Simulation summary

Ti4Mg2CN [P-3m1] was studied in DFT-PBEsol (remark: without LO-TO splitting), where its top zone-centre optical mode equals 659 1/cm. Within HSE03, the (100) face of OsSbTe [P21/c] (12.1 Å thick) is found to have an IP of 4.97 eV. Within r2SCAN+D3(BJ), Bi_Te in Zn4S3Te [Amm2] (sublattice concentration 1/4) is found to have a net magnetic moment of the simulation cell (spin only) of 0.930 μ_B and a maximum site-projected spin moment of 0.197 μ_B. The (001) surface of K2UO4 [I4/mmm] (13.2 Å film) was studied in DFT-PBEsol, where its IP equals 4.01 eV.